With TASK, we obtain for interstitial H near the SiO₂/4H-SiC interfaces on both polar faces (model 3) (Si-face (0001) 4H-SiC/a-SiO₂ interface 1, 1.2 Å on the SiO₂ side, bonded to 1 C in the +1 state and to 1 Si in the -1 state) (remark: one site in one model; shallow levels aren't counted) a stable charge with the Fermi level at the VBM of 4H-SiC of 1 e and a stable charge with the Fermi level at the CBM of 4H-SiC of -1 e.

With TASK, we obtain for a C dangling bond (backed by three Si) with added OH near the interface of Al2O3 on 4H-SiC(0001) (1.0 Å deep in 4H-SiC, interface 2, C-face (0001̄) 4H-SiC/Al₂O₃) (remark: one site in one model; shallow levels aren't counted; a lower structure may be missing; includes a wider rearrangement of the stack; involves a charge that breaks a bond of the interface's own; the carrier is trapped on other atoms nearby; its depth differs with its charge) a stable charge with the Fermi level at the VBM of 4H-SiC of 0.00 e and a stable charge with the Fermi level at the CBM of 4H-SiC of -2 e.